Computed values

crystal; symmetry; system; method; volume [Å³/atom]
Ti₃ZnC; Pm3̄m; -; HSE; 14.2
Ti₂Cr; Cmcm; -1.2% uniaxial deformation along [010]; PET-MAD-S 1.6 (machine-learned potential); 15.0
PS2; C2; -; rVV10; 23.3
Ag2SiSe3; P21/c; -1.2% uniaxial strain along [010]; r²SCAN; 24.3
NbMoCuAl₅; Pmm2; -; GGA-PBEsol; 14.8
CsKF₂; R3̄m; -; r²SCAN; 22.7
CdMg₃O₄; R3̄m; -; HSE; 10.2
CaMg₂SbAs; P3m1; -; DFT-LDA; 24.4